First-principles data

Calculations on PbF4 (I4/mmm) with HSE06 hybrid DFT yield a computed band gap of 3.8 eV.

Calculations on DySiS3 (R-3) with r2SCAN+rVV10 (remark: 4f levels left out) yield a computed band gap of 1.7 eV.

With r2SCAN meta-GGA, we obtain for Lu2Pt6B (lutetium platinum boride) (P4/mmm, tetragonal) a computed band gap of 0.0 eV.

Calculations on YBiSe3 (yttrium bismuth selenide) (Pnma, orthorhombic) with r2SCAN+rVV10 yield a computed band gap of 1.5 eV.

Calculations on La3Te4 (C2/m) with r2SCAN meta-GGA yield a computed band gap of 0.0 eV.

Calculations on RbMgAlF6 (Imma) with HSE06 hybrid DFT yield a computed band gap of 8.9 eV.

With HSE06 hybrid DFT, we obtain for Si9Sb (P2/m, monoclinic) a computed band gap of 0.1 eV.

With r2SCAN meta-GGA, we obtain for HfF4 (Cmcm) a computed band gap of 6.9 eV.

Calculations on Cd2TeSe (R3m, rhombohedral) with rev-vdW-DF2 yield a computed band gap of 0.1 eV.

With HSE06 hybrid DFT, we obtain for RbSi3As3 (P2/m, monoclinic) a computed band gap of 1.9 eV.

Calculations on Pd9In (P4/mmm) with DFT (PBE) yield a computed band gap of 0.0 eV.

Calculations on CdZnNCl (Pnma) with HSE06 hybrid DFT yield a computed band gap of 2.9 eV.

Calculations on UO3 (uranium(VI) oxide) (P6_3/mmc, hexagonal) (spin polarization neglected) with r2SCAN+U yield a computed band gap of 1.5 eV. In the lab, UO3 (phase not stated) shows a band gap of 2.3 eV.

With HSE06 hybrid DFT, we obtain for K2NaCoCl6 (C2/m) a computed band gap of 3.2 eV.

Calculations on Mg3Fe9Cr4O24 (magnesium iron chromium oxide) (P1, triclinic) with r2SCAN meta-GGA yield a computed band gap of 0.3 eV.

Calculations on Mg2SnSe4 (magnesium tin selenide) (I-4, tetragonal) with HSE06 hybrid DFT yield a computed band gap of 2.3 eV.